Calculated properties

| crystal | space group | method | remark | result |
|---|---|---|---|---|
| monoclinic ordered Sr0.5Ca0.5PbTe0.5SeS0.5 | Pm, No. 6 | HSE06 | - | highest Γ-point phonon frequency of the simulation cell 201.0 cm-1; energy relative to the composition-weighted average of SrCaPb2TeS3 and SrCaPb2TeSe3 in their Pm forms -11.99 meV/atom |
| triclinic Br5 Cl1 Pb1 Rb1 Sb1 | P1, No. 1 | r²SCAN | - | highest Γ-point phonon frequency of the simulation cell 200.1 cm-1; energy relative to the composition-weighted average of RbPbSbCl6 and RbPbSbBr6 in their P312 forms -0.474 meV/atom |
| tetragonal ordered Ba0.5Sr0.5Cu2O2 | I-4m2, No. 119 | rigid-ion Morse (force field) | doubtful: it relaxed to a cell whose proportions differ from the given one's by over 8% | highest Γ-point phonon frequency of the simulation cell 663.5 cm-1 |
| CaBi2O4 | C2/m | MACE-MPA-0+D3(BJ) (machine-learned potential) | - | highest Γ-point phonon frequency of the simulation cell 650.1 cm-1 |
| orthorhombic strontium metatantalate | Pbam, No. 55 | PBEsol | - | highest Γ-point phonon frequency of the simulation cell 858.0 cm-1 |
| Ti4Cu3Hg | I4/mmm | HSE06 | - | highest Γ-point phonon frequency of the simulation cell 300.2 cm-1 |
| monoclinic ordered GaAlTe2.5S0.5 | Cm, No. 8 | HSE06+D3(BJ) | doubtful: this method may have relaxed the cell to another structure than the given one | highest Γ-point phonon frequency of the simulation cell 345.9 cm-1; energy relative to the composition-weighted average of GaAlS3 and GaAlTe3 in their Cmc21 forms 41.78 meV/atom |
| monoclinic As1 Ge3 P3 Sb2 Zn3 | Cm, No. 8 | r²SCAN | - | highest Γ-point phonon frequency of the simulation cell 370.2 cm-1; energy relative to the composition-weighted average of ZnGePAs and ZnGePSb in their R3m forms 0.128 meV/atom |